Simulation summary

We ran r2SCAN with half a core hole on a random O atom in amorphous InGaZnO_x (In/Ga/Zn molar ratio 2/1/3) (pristine structure) (remark: such values missed their lab check; a learned potential made the glass) and found that its O K-edge onset for O bonded to 2 In + 1 Ga + 1 Zn (σ = 0.25 Mb, 1 eV broadening, calibrated to expt. ZnO peak, avg. of 5 sites) is 532.04 eV, its O K-edge XANES onset at 0.25 Mb (mean of the 8 sites with 2 In and 2 Zn nearest neighbours, broadened by 1 eV, energy scale aligned to the measured ZnO peak) is 531.52 eV, its O K-edge XANES onset at 0.25 Mb (mean of the 6 sites with 3 In and 1 Zn nearest neighbours, broadened by 1 eV, energy scale aligned to the measured ZnO peak) is 531.56 eV, its O K-edge onset for O bonded to 1 In + 1 Ga + 1 Zn (σ = 0.25 Mb, 1 eV broadening, calibrated to expt. ZnO peak, avg. of 4 sites) is 531.82 eV, its O K-edge onset for O bonded to 1 In + 1 Ga + 2 Zn (σ = 0.25 Mb, 1 eV broadening, calibrated to expt. ZnO peak, avg. of 11 sites) is 532.33 eV and its O K-edge XANES onset at 0.25 Mb (mean of the 4 sites with 1 In and 3 Zn nearest neighbours, broadened by 1 eV, energy scale aligned to the measured ZnO peak) is 531.70 eV.

When an O atom (neighbours Ga at 1.86 Å (which has 4 O), Ga at 1.87 Å (4 O), In at 2.17 Å (6 O)) in amorphous InGaZnO_x (In/Ga/Zn molar ratio 2/2/1) (no defects, quench #8, broadening = 1 eV, energy calibrated to expt. ZnO peak) is calculated with r2SCAN with a full core hole (remark: such values missed their lab check; a learned potential made the glass), the oxygen K-edge XAS onset (0.25 Mb cross-section threshold) is 532.30 eV, the center of gravity of the O K-edge absorption from 528 to 548 eV is 538.60 eV, the energy position of peak 1 of 2 in the O K-edge X-ray absorption near-edge structure is 535.6 eV and the energy position of oxygen K-edge XANES peak 2 of 2 is 538.7 eV.

We ran r2SCAN with half a core hole on an O atom (neighbours Ga at 1.81 Å (which has 4 O), Zn at 1.93 Å (4 O), Zn at 1.93 Å (4 O)) in low-density a-InGaZnO4 (ρ = 5.53 g/cm³) (no defects, quench #8, broadening = 1 eV, energy calibrated to expt. ZnO peak) (remark: such values missed their lab check; a learned potential made the glass) and found that its oxygen K-edge XAS onset (0.25 Mb cross-section threshold) is 532.26 eV, its center of gravity of the O K-edge absorption from 528 to 548 eV is 538.89 eV and its energy of the absorption maximum in the single-peaked O K-edge spectrum is 537.4 eV.

When an O atom (neighbours Ga at 1.96 Å (which has 4 O), Zn at 2.02 Å (4 O), Ga at 2.07 Å (4 O), Zn at 2.10 Å (4 O); 2.48 Å from the defect) at an O vacancy (charge +2; the missing O was bonded to 1 Ga and 3 Zn; nearest metals Ga at 2.1 Å, Zn at 2.3 Å, Zn at 2.4 Å, Zn at 2.5 Å and Zn at 3.2 Å) in amorphous gallium zinc oxide with an atomic Ga:Zn ratio of 1:2 (broadening of 1 eV, energy axis shifted so the ZnO peak matches experiment) is calculated with LAK with a full core hole on r2SCAN geometries (remark: such values missed their lab check; a learned potential made the glass), the oxygen K-edge XAS onset (0.25 Mb cross-section threshold) is 532.28 eV, the center of gravity of the O K-edge absorption from 528 to 548 eV is 538.27 eV, the energy position of peak 1 of 3 in the O K-edge X-ray absorption near-edge structure is 534.3 eV, the energy position of oxygen K-edge XANES peak 2 of 3 is 536.1 eV and the O K-edge XANES peak position (peak 3 of 3) is 543.7 eV.

We ran r2SCAN with a full core hole on an O atom (neighbours Ga at 1.85 Å (which has 4 O), Ga at 1.94 Å (5 O), Ga at 2.01 Å (5 O)) in amorphous Ga-Zn oxide (Ga:Zn = 1:1) (defect-free, quenched sample 2, 1 eV broadening, energy scale calibrated to ZnO's measured peak) (remark: such values missed their lab check; a learned potential made the glass) and found that its oxygen K-edge XAS onset (0.25 Mb cross-section threshold) is 532.47 eV, its center of gravity of the O K-edge absorption from 528 to 548 eV is 538.84 eV, its energy position of peak 1 of 4 in the O K-edge X-ray absorption near-edge structure is 534.0 eV, its energy position of oxygen K-edge XANES peak 2 of 4 is 537.0 eV, its O K-edge XANES peak position (peak 3 of 4) is 540.1 eV and its E_peak (O K-edge XAS, peak 4 of 4) is 541.5 eV.

We ran r2SCAN with half a core hole on an O atom (neighbours Ga at 1.83 Å (which has 4 O), In at 2.13 Å (5 O), In at 2.16 Å (6 O)) in amorphous InGaZnO_x (In/Ga/Zn molar ratio 2/1/1) (no defects, quench #5, broadening = 1 eV, energy calibrated to expt. ZnO peak) (remark: such values missed their lab check; a learned potential made the glass) and found that its oxygen K-edge XAS onset (0.25 Mb cross-section threshold) is 531.77 eV, its center of gravity of the O K-edge absorption from 528 to 548 eV is 538.54 eV, its energy position of peak 1 of 3 in the O K-edge X-ray absorption near-edge structure is 534.9 eV, its energy position of oxygen K-edge XANES peak 2 of 3 is 537.3 eV and its O K-edge XANES peak position (peak 3 of 3) is 539.7 eV.

We ran r2SCAN with half a core hole on the mean spectrum of 8 random O atoms in amorphous indium zinc oxide with an atomic In:Zn ratio of 2:1 (no defects, quench #3, broadening = 1 eV, energy calibrated to expt. ZnO peak) (remark: such values missed their lab check; a learned potential made the glass) and found that its oxygen K-edge XAS onset (0.25 Mb cross-section threshold) is 531.42 eV, its center of gravity of the O K-edge absorption from 528 to 548 eV is 538.53 eV, its energy position of peak 1 of 3 in the O K-edge X-ray absorption near-edge structure is 533.5 eV, its energy position of oxygen K-edge XANES peak 2 of 3 is 536.4 eV and its O K-edge XANES peak position (peak 3 of 3) is 540.1 eV.

We ran r2SCAN with a full core hole on the O atom (of those within 4 Å) whose 1s level changes most at an O vacancy (charge 0) in amorphous gallium zinc oxide with an atomic Ga:Zn ratio of 1:5 (remark: such values missed their lab check; a learned potential made the glass; some sites include a lasting rearrangement of the glass) and found that its 3-site average of the K-shell photoabsorption threshold Eth of O in 3-fold Zn coordination (0.25 Mb crossing, 1 eV smearing, calibrated to the experimental ZnO peak position) is 531.47 eV, its 9-site average of the K-shell photoabsorption threshold Eth of O in 4-fold Zn coordination (0.25 Mb crossing, 1 eV smearing, calibrated to the experimental ZnO peak position) is 531.81 eV, its O K-edge XAS centroid (528–548 eV, 1 eV broadening, calibrated to the measured ZnO peak, averaged over 28 sites) is 538.71 eV, its centroid energy Ec of the O K-edge X-ray absorption spectrum (integration window 528–548 eV, 1 eV broadening, measured ZnO peak as energy calibrant, smallest value for 28 sites) is 538.42 eV, its spectral centre of mass of the O K-edge absorption (528 to 548 eV, 1 eV smearing, calibrated using the measured peak of ZnO, maximum among 28 sites) is 538.99 eV and its site-to-site scatter of the normalized first moment of the O K-edge absorption spectrum (1σ, 28 sites) is 0.14 eV.

When an O atom (neighbours Ga at 1.86 Å (which has 4 O), Ga at 1.92 Å (5 O), In at 2.05 Å (5 O)) in amorphous indium gallium oxide with an atomic In:Ga ratio of 1:5 (no defects, quench #1, broadening = 1 eV, energy calibrated to expt. ZnO peak) is calculated with r2SCAN with a full core hole (remark: such values missed their lab check; a learned potential made the glass), the oxygen K-edge XAS onset (0.25 Mb cross-section threshold) is 532.03 eV, the center of gravity of the O K-edge absorption from 528 to 548 eV is 538.95 eV, the energy position of peak 1 of 5 in the O K-edge X-ray absorption near-edge structure is 533.6 eV, the energy position of oxygen K-edge XANES peak 2 of 5 is 536.1 eV, the O K-edge XANES peak position (peak 3 of 5) is 537.6 eV and the E_peak (O K-edge XAS, peak 4 of 5) is 540.1 eV.

We ran LAK with a full core hole on r2SCAN geometries on an O atom (neighbours Ga at 1.91 Å (which has 4 O), In at 2.11 Å (5 O), In at 2.17 Å (6 O), Ga at 2.19 Å (5 O)) in amorphous indium gallium oxide with an atomic In:Ga ratio of 2:1 (no defects, quench #1, broadening = 1 eV, energy calibrated to expt. ZnO peak) (remark: such values missed their lab check; a learned potential made the glass) and found that its oxygen K-edge XAS onset (0.25 Mb cross-section threshold) is 532.02 eV, its center of gravity of the O K-edge absorption from 528 to 548 eV is 538.73 eV, its energy position of peak 1 of 3 in the O K-edge X-ray absorption near-edge structure is 533.8 eV, its energy position of oxygen K-edge XANES peak 2 of 3 is 538.9 eV and its O K-edge XANES peak position (peak 3 of 3) is 545.0 eV.

When an O atom (neighbours In at 2.10 Å (which has 5 O), In at 2.12 Å (5 O), In at 2.33 Å (6 O), Zn at 2.46 Å (5 O)) in amorphous In-Zn oxide (In:Zn = 5:1) (defect-free, quenched sample 2, 1 eV broadening, energy scale calibrated to ZnO's measured peak) is calculated with r2SCAN with a full core hole (remark: such values missed their lab check; a learned potential made the glass), the oxygen K-edge XAS onset (0.25 Mb cross-section threshold) is 531.36 eV, the center of gravity of the O K-edge absorption from 528 to 548 eV is 537.99 eV, the energy position of peak 1 of 3 in the O K-edge X-ray absorption near-edge structure is 533.4 eV, the energy position of oxygen K-edge XANES peak 2 of 3 is 536.7 eV and the O K-edge XANES peak position (peak 3 of 3) is 544.3 eV.

We ran LAK with a full core hole on r2SCAN geometries on an O atom (of a hydroxyl; neighbours Ga at 1.87 Å (which has 4 O), Ga at 1.96 Å (6 O); H at 0.976 Å; 0.98 Å from the defect) at interstitial H (charge +1; as a hydroxyl; nearest metals Ga at 2.4 Å, Ga at 2.5 Å, In at 3.0 Å, Ga at 3.2 Å and Ga at 3.3 Å) in amorphous indium gallium oxide with an atomic In:Ga ratio of 1:2 (broadening of 1 eV, energy axis shifted so the ZnO peak matches experiment) (remark: such values missed their lab check; a learned potential made the glass; includes a lasting rearrangement of the glass) and found that its oxygen K-edge XAS onset (0.25 Mb cross-section threshold) is 534.31 eV, its center of gravity of the O K-edge absorption from 528 to 548 eV is 539.59 eV and its energy of the absorption maximum in the single-peaked O K-edge spectrum is 537.6 eV.